CrCuO6Sb in No. 102 / r2SCAN+U / calculated bandgap 0.27 eV
In4SeTe3 in No. 13 / r2SCAN+rVV10 / magnetic moment per atom 0.00 μB per atom
cadmium zinc sulfide (CdZn3S4) in No. 215 / Boltzmann equation in r2SCAN / off-diagonal fraction κ_OD/κ_L at room temperature (BTE, r2SCAN) 1.22 % / ratio of κ_L in the most conductive direction to that in the least conductive at room temperature (Boltzmann transport, r²SCAN) 1.00 / κ_lat along the lowest-conductivity axis (T = 300 K, BTE, r²SCAN) 14.98 W/m-K / mean fractional phonon linewidth at room temperature from r²SCAN Boltzmann transport calculations 1.48 % / lattice thermal conductivity (κ_xx + κ_yy + κ_zz)/3 at room temperature in r2SCAN 15.0 W/m-K
CdCu2Se2SnTe2 in No. 5 / r2SCAN+rVV10 / volume 26.9 Å³ per atom